{"formula": "gas-phase reaction [Ir(CO)4]2 → 2 Ir(CO)4", "xc": "CCSD(T)//PBE0-D3(BJ)", "remark": "not checked against measurements; the dimer is a loose pair", "dissociation enthalpy at 298 K [kJ mol⁻¹]": 198.0}
{"formula": "substitutional Cr–Se vacancy complex, with Cr at the W site, in freestanding monolayer 2H-WSe2", "xc": "r2SCAN+rVV10", "remark": "a lower bound, as the guest's own compounds aren't counted; not checked against measurements", "formation energy of the neutral defect, W-rich, relative to body-centred cubic Cr [eV]": 2.56, "formation energy of the neutral defect, Se-rich, relative to body-centred cubic Cr [eV]": 1.75}
{"formula": "wurtzite AlN with Hf on 6.25% of the cation sites and compensating vacancies on 2.08% of the cation sites", "case": "(0001) film at +1% biaxial strain, one quasi-random Al44Hf3N48 cell", "xc": "r2SCAN+rVV10", "average Z*_Born(Al) for directions perpendicular to c [e]": 2.56, "mean Z*_zz of Al (z ∥ c) [e]": 2.72, "average Z*_Born(Hf) for directions perpendicular to c [e]": 3.46, "mean Z*_zz of Hf (z ∥ c) [e]": 4.05, "average Z*_Born(N) for directions perpendicular to c [e]": -2.57, "mean Z*_zz of N (z ∥ c) [e]": -2.75}
{"formula": "a-InGaZnO4 obtained at a quenching rate of 270 K ps⁻¹", "case": "O atom (bonded to 1 Ga and 3 Zn; 3.99 Å from the defect) at an O vacancy holding one H (charge -1; as H on metal; the missing O was bonded to 1 In, 1 Ga and 2 Zn; nearest metals Ga at 1.9 Å, Zn at 2.1 Å, In at 2.3 Å, Ga at 2.4 Å and Zn at 2.5 Å)", "xc": "LAK on r2SCAN geometries", "remark": "such values missed their lab check; a learned potential made the glass; metals trap two of the electrons, and in HSE06 such forms are almost never as stable as charge +1", "¹⁷O quadrupole coupling constant (C_Q) [MHz]": 2.89}
{"formula": "splitting of an adsorbed C2H4 molecule into 2 CH2 adspecies on Mo(110)", "xc": "RPBE//rev-vdW-DF2", "remark": "not checked against measurements", "reaction energy relative to isolated adsorbed species, without coadsorbate interactions [eV]": -0.06}
{"formula": "Na2Si2O5 in non-crystalline form", "case": "reaction Si-O + H2O → Si-OH + H-O of one molecule with one Si-O bond, at one 1.63 Å bond picked as typical, with the attacked Si bonded to 4 O, and the leaving O to 2 Si and 1 Na at angles of 117° and 122° to the bond, with the molecule beside it, before it reacts", "xc": "r2SCAN+rVV10", "remark": "a learned potential made the glass; other bonds change too", "atoms-in-molecules (AIM) charge on the Si undergoing attack [e]": 3.26, "Bader charge on the leaving O atom [e]": -1.65, "Bader charge on the O atom of the molecule [e]": -1.31, "q_Bader(transferred H) [e]": 0.65}
{"formula": "the gas-phase dissociative electron attachment e⁻ + MoO2(NH2)2 → MoO2(NH2) + NH2⁻", "xc": "CCSD(T)//ωB97X-D3(BJ)", "remark": "not checked against measurements; some of this molecule's thresholds have a large triples correction", "thermochemical reaction threshold ΔE(0 K) [eV]": 3.04}
{"formula": "sapphire (Al2O3)", "case": "Pd substitutional on Al, q = +1, n_def = 1 × 10²⁰ cm⁻³, no scattering by free carriers", "xc": "PBEsol (partly with r2SCAN force constants) + T-matrix and Boltzmann transport", "remark": "the same calculation in r2SCAN missed its lab check on dopants that give free carriers", "average defect scattering rate of 2 THz phonons from mass contrast alone [ns⁻¹]": 0.93, "average defect scattering rate of 3 THz phonons from mass contrast alone [ns⁻¹]": 7.9, "average defect scattering rate of 4 THz phonons from mass contrast alone [ns⁻¹]": 66, "average defect scattering rate of 6 THz phonons from mass contrast alone [ns⁻¹]": 140, "average defect scattering rate of 8 THz phonons from mass contrast alone [ns⁻¹]": 74, "average defect scattering rate of 12 THz phonons from mass contrast alone [ns⁻¹]": 38}
{"formula": "electron-impact ion-pair formation from gas-phase GeCl2Br giving GeCl2⁺ and Br⁻", "xc": "r2SCAN-D4//ωB97X-D3(BJ)", "remark": "not checked against measurements", "thermochemical reaction threshold ΔE(0 K) [eV]": 8.28}
{"formula": "interstitial H in amorphous In-Ga oxide (In:Ga = 1:2)", "case": "180-atom sample no. 7", "xc": "r2SCAN meta-GGA", "remark": "a learned potential made the glass; not checked against measurements; the RPA puts such levels lower in energy", "level depth E_C − ε(+1/-1) with each charge at its own most stable site (charge -1 limited to the hydride form) [eV]": -0.83, "thermodynamic (+1/-1) level measured downwards from the conduction band minimum, with the site optimized separately for each charge state [eV]": -0.69}
{"formula": "monoclinic HfO2", "sg": "P21/c", "case": "P on O's site, on the O site with 3 Hf neighbours at a mean 2.08 Å, net spin 1 μB at charge 0 and 0 μB at charge -1", "xc": "HISS", "remark": "one charge is never the lowest (negative U); such values missed their lab check", "emission FWHM at 0 K for electron capture in charge state 0 [eV]": 0.53}
{"formula": "graphite (0001)", "case": "one impact of a neutral 5 eV Ar atom, incident axis tilted 60° from the surface normal, two top-layer C atoms 1.62 and 0.99 Å off axis, slab T = 0 K", "xc": "r2SCAN molecular dynamics", "remark": "the total energy wasn't well conserved; one trajectory, not a mean", "maximum recoil energy of any C target atom [eV]": 0.24}